{"compound": "C22H15Cl2O6P", "space_group": "P1, #1", "method": "HSE", "theoretical least direct gap [eV]": 4.63, "theoretical band gap with spin-orbit coupling [eV]": 4.61}
{"compound": "InV(PO4)2", "space_group": "C2/m", "method": "r2SCAN+U", "nearest neighbours (P–O) [Å]": 1.52, "nearest neighbours (V–O) [Å]": 1.92, "nearest neighbours (In–O) [Å]": 2.09}
{"compound": "Al(OH)2Br·2H2O", "space_group": "C2/c, #15", "method": "r2SCAN+rVV10", "electron mass (at 23° from a) [m_e]": 0.42, "electron mass (at 23° from the normal to the ab plane) [m_e]": 0.45, "electron mass (along b) [m_e]": 0.47}
{"compound": "Mg2GaAs", "space_group": "Cm, #8", "method": "r²SCAN", "plasma frequency [eV]": 2.16, "rms Fermi velocity [×10⁵ m/s]": 6.29, "resistivity times mean free path [×10⁻¹⁶ Ω m²]": 70.0, "lowest plasma frequency [eV]": 1.27, "highest plasma frequency [eV]": 2.80, "resistivity times mean free path along best axis [×10⁻¹⁶ Ω m²]": 44.3}
{"compound": "CaAg(SeO4)2", "space_group": "C2/m, #12", "method": "HSE", "theoretical least direct gap [eV]": 2.11}
{"compound": "ScMn4As2", "space_group": "P42/mnm, #136", "method": "r²SCAN", "states at the Fermi level per eV per atom of its element (Sc 3d)": 0.60, "states at the Fermi level per eV per atom of its element (Mn 3d)": 0.57, "states at the Fermi level per eV per atom of its element (As 4s)": 0.005, "states at the Fermi level per eV per atom of its element (As 4p)": 0.059}
{"compound": "Na3Y2PuS6", "space_group": "C2/m", "method": "r²SCAN", "energy above hull [meV/atom]": 1, "cohesive energy [eV/atom]": 4.78, "density [g/cm³]": 4.10, "formation energy with spin-orbit coupling [eV/atom]": -2.069}
{"compound": "Zr3Se4", "space_group": "Cmmm, #65", "method": "r²SCAN", "absorption of a small sphere in water (400 to 700 nm) [μm²/μm³]": 32, "absorption of a small sphere in water (700 to 1350 nm) [μm²/μm³]": 7.8}
{"compound": "SbOF (antimony(III) oxyfluoride)", "space_group": "Pnma, #62", "method": "r2SCAN+rVV10", "nearest neighbours (Sb–O) [Å]": 2.00, "nearest neighbours (Sb–F) [Å]": 2.27}
{"compound": "Sc2Ge5", "space_group": "Pmmn, #59", "method": "r²SCAN", "elastic constant (C11) [GPa]": 180, "elastic constant (C12) [GPa]": 62.6, "elastic constant (C13) [GPa]": 43.6, "elastic constant (C22) [GPa]": 155, "elastic constant (C23) [GPa]": 55.8, "elastic constant (C33) [GPa]": 125}
{"compound": "Cs2LaPuS4", "space_group": "P2/m, #10", "method": "r2SCAN+rVV10 shifted to the HSE06 gap", "refractive index at long wavelengths": 2.14, "electronic permittivity": 4.58, "refractive index at 589 nm": 2.27, "birefringence at long wavelengths": 0.134, "birefringence at 589 nm": 0.213, "onset of direct absorption at 1 per μm [eV]": 2.43}
{"compound": "Zr2CSb", "space_group": "R-3m, #166", "method": "r²SCAN", "states at the Fermi level [per eV per atom]": 0.51}